First-principles data

At the GGA-PBE level, Cr2MoN3 (space group P-62c) shows a volume of 9 Å³/atom.
At the GGA-PBEsol level, CaSnNCl (space group R3m) shows an electron effective mass of 0.93 m_e.
At the GGA-PBEsol level, hexagonal GdCu5 (+1% uniaxial strain along [11-20]) shows a density of states within about 0.2 eV of the Fermi level of 0.611 states/eV per atom, a spin polarisation near the Fermi level of 3.56 %, a largest spin moment on one atom of 6.824 μB, an energy relative to the unstrained cell of 0.374 meV/atom and a uniaxial stress, positive in tension of 1.100 GPa.
According to PET-OMat-S (machine-learned potential), Mg2Co3Ni3C2 (space group P-4m2) has a volume of 11 Å³/atom.